Q: What does DFT-LDA give for CdZnO2 (P-4m2) (under biaxial strain of -1.2% in the (001) plane)?
A: The lowest optical phonon at the zone centre (negative if imaginary) is 87.55 cm⁻¹.

Q: What does r²SCAN+D3(BJ) give for Ta2W2Se7Te (P1) (uniaxial strain ε = +2.4% along [001])?
A: The volume is 22 Å³ per atom.

Q: What does PET-MAD-S 1.6+D3(BJ) (machine-learned potential) give for HgZn3Se2Te2 (Pmm2) (remark: without LO-TO splitting)?
A: The highest zone-center phonon is 216 cm⁻¹.

Task: estimate the GGA-PBE result for HfZrO4 (Pc) (+1.6% uniaxial strain along [010]).
Answer: hole mass (harmonic mean over directions) 2.056 m_e, energy relative to the unstrained cell 2.127 meV/atom and uniaxial stress, positive in tension 3.978 GPa

Task: estimate the GGA-PBEsol result for Be2CuH6 (C222).
Answer: density 2.097 g/cm³, mean distance to the nearest neighbour 1.467 Å, lattice constant a 4.388 Å, lattice constant b 6.004 Å, lattice constant c 5.269 Å and mean distance from the Cu site to its 4 nearest neighbours 1.571 Å

Task: estimate the PET-OMat-S (machine-learned potential) result for In2PAs (P-4m2) (remark: without LO-TO splitting).
Answer: highest zone-center phonon 281 cm⁻¹

Q: What does GGA-PBE give for KYS2 (R-3m) (+3% uniaxial strain along [1-100], other dimensions held)?
A: The lowest optical phonon at the zone centre (negative if imaginary) is 90.48 cm⁻¹, the mean electronic relative permittivity is 4.726 and the long-wavelength refractive index (mean over directions) is 2.174.

Q: What does GGA-PBEsol give for YAl2Si2 (P-3m1) (under an applied pressure of 8 GPa)?
A: The change in volume is -7.820 %.

Q: What does optB88-vdW give for MgPt4Sn (F-43m)?
A: The density of states within about 0.2 eV of the Fermi level is 0.693 states/eV per atom.

Task: estimate the PBE+D3(BJ) result for VBrCl (Cm) (under an applied pressure of 0.5 GPa).
Answer: lattice constant a 6.015 Å, lattice constant b 3.664 Å, lattice constant c 5.935 Å, density 4.224 g/cm³, mean distance to the nearest neighbour 2.504 Å and shortest distance from Cl to its first shell of neighbours 2.469 Å

Q: What does GGA-PBEsol give for AgAuS (Cmcm)?
A: The hole mass (harmonic mean over directions) is 0.120 m_e.

Task: estimate the PBE+rVV10L result for TaCu (P4/mmm).
Answer: volume 15 Å³ per atom

Q: What does GGA-PBEsol give for Li2Br3 (R-3c)?
A: The formation energy is -1.2 eV per atom.

Task: estimate the GGA-PBE result for delafossite CuAlO2 (R-3m) (+0.8% biaxial strain in the (0001) plane).
Answer: electron effective mass 0.68 electron masses

Q: What does MACE-MPA-0 (machine-learned potential) give for Si5CGe4 (Imm2) (under biaxial strain of +1% in the (001) plane)?
A: The volume is 19 Å³ per atom.

As measured, Ta (Im-3m) has a bulk modulus of 196 GPa (bcc, single crystal, 300 K, adiabatic).
Task: estimate the WC result for α-Ta.
Answer: bulk modulus 209 GPa

Task: estimate the GGA-PBEsol result for MoNi (P4/mmm).
Answer: density of states within about 0.2 eV of the Fermi level 1.058 states/eV per atom, mean Fermi velocity 3.974 10⁵ m/s, shear modulus (Hill average) 101.6 GPa, Young's modulus (Hill average) 269.7 GPa, elastic constant C11 461.9 GPa and elastic constant C12 114.3 GPa

Task: estimate the DFT-LDA result for Zr2CN (P4/mmm) (P4/mmm order with 67% unlike pairs).
Answer: density of states within about 0.4 eV of the Fermi level 0.252 states/eV per atom

Q: What does DFT-LDA give for CaF2-type NiSi2 (under biaxial strain of +3% in the (001) plane) (remark: without LO-TO splitting)?
A: The highest zone-center phonon is 383 cm⁻¹.

Q: What does PBE0@PBE give for SnGeSSe (R3m)?
A: The calculated band gap is 0.9 eV.

Q: What does MACE-MPA-0 (machine-learned potential) give for Ni4Ag3In3 (P2/m) (+0.75% biaxial strain in the (100) plane)?
A: The volume is 18 Å³ per atom.

Q: What does r²SCAN give for B3AlP2Sb2 (Amm2) (+5.4% shear strain between [100] and [010])?
A: The mean distance to the nearest neighbour is 2.130 Å, the shortest distance from Al to its first shell of neighbours is 2.302 Å and the longest distance from Al to its first shell of neighbours is 2.515 Å.

Q: What does PET-MAD-S 1.6 (machine-learned potential) give for NbW2Mo (Cmm2) (under biaxial strain of -3% in the (010) plane)?
A: The energy relative to the unstrained cell is 32.76 meV/atom and the mean in-plane stress, positive in tension is -11.01 GPa.

Q: What does GGA-PBE give for K6SbPTe8 (Amm2)?
A: The formation energy is -0.6 eV per atom.

Q: What does r²SCAN give for Ru2GeSi (P4/mmm) (under biaxial strain of +2% in the (110) plane)?
A: The strain normal to the (110) plane is -2.051 %.

When HfS2 (P-3m1) is measured, the band gap is 1.96 eV.
Task: estimate the GW (G₀W₀@PBE) result for 1T-HfS2 (P-3m1).
Answer: calculated band gap 1.7 eV

Q: What does PET-MAD-S 1.6 (machine-learned potential) give for HfTi2C3 (C2/m)?
A: The shear modulus (Hill average) is 176.1 GPa and the Young's modulus (Hill average) is 419.3 GPa.

Q: What does GGA-PBEsol give for Ga6P2As3Sb (P3m1)?
A: The volume is 19 Å³ per atom.

Q: What does GGA-PBE give for Be (P63/mmc)?
A: The density of states within about 0.2 eV of the Fermi level is 0.059 states/eV per atom.

Task: estimate the PW91 result for CaLaAuSi3 (Amm2) (-2.25% biaxial strain in the (001) plane).
Answer: density of states within about 0.4 eV of the Fermi level 0.431 states/eV per atom

Q: What does WC give for SnSeN2S (I-4m2) (uniaxial ε_[110] = +2%, ε_⊥ = 0)?
A: The energy relative to the unstrained cell is 2.938 meV/atom and the uniaxial stress, positive in tension is 2.945 GPa.

Experimentally, unstrained BaTiO3 (Pm-3m) has a band gap of 3.41 eV (thermal gap from high-temperature equilibrium conductivity (above 600 C), conductivity minimum vs PO2).
Q: What does GW (G₀W₀@PBEsol) give for cubic BaTiO3 (Pm-3m) (uniaxial ε_[001] = +4.5%, ε_⊥ = 0)?
A: The calculated smallest direct gap is 3.155 eV.